Simulation summary

| Compound | Space group | Functional | Theoretical energy band gap [eV] |
|---|---|---|---|
| CrTaNbO$_{6}$ | P4$_{2}$nm, no. 102 | DFT-HSE06 | 1.3 |
| Ba3LuYS6 | R-3c | DFT-HSE06 | 3.2 |
| C$_{11}$H$_{11}$NO$_{3}$ | P$\bar{1}$, no. 2 | DFT-HSE06 | 3.3 |
| K2BaSn2S4 | C2/m | DFT-HSE06 | 1.3 |
| Bi2SbS4Cl | C2/m | DFT-HSE06 | 0.5 |
| Y$_{2}$SiTe | R$\bar{3}$m, no. 166 | DFT-HSE06 | 0.0 |
| ordered Mg$_{2}$RhSn$_{0.5}$Si$_{0.5}$ | P$\bar{6}$m2, no. 187 | DFT-r2SCAN | 0.0 |
| C$_{14}$H$_{10}$O$_{4}$N$_{2}$ | P$\bar{1}$, no. 2 | DFT-HSE06 | 2.8 |
| CeMgPd$_{2}$As$_{2}$ | P$\bar{3}$m1, no. 164 | DFT-HSE06 | 0.0 |
| Sb$_{2}$AsS$_{2}$ | C2/m, no. 12 | DFT-HSE06 | 0.6 |
| Sr$_{2}$Au$_{7}$Zn | P$\bar{4}$m2, no. 115 | DFT-r2SCAN | 0.0 |
| Na$_{3}$Mn$_{2}$SbO$_{6}$ | C2/m, no. 12 | GW (G₀W₀@r²SCAN) | 3.1 |
| ordered Cd$_{0.6}$Zn$_{0.4}$Te$_{0.2}$Se$_{0.8}$ | Imm2, no. 44 | GW (G₀W₀@r²SCAN) | 1.5 |
| ordered SrMg$_{0.5}$Zn$_{1.5}$Sn$_{2}$ | P$\bar{4}$m2, no. 115 | DFT-r2SCAN | 0.0 |
| TaHSe | P$\bar{3}$m1, no. 164 | DFT-HSE06 | 0.0 |
| CaLuCuSe$_{2}$S | Cmcm, no. 63 | DFT-HSE06 | 1.9 |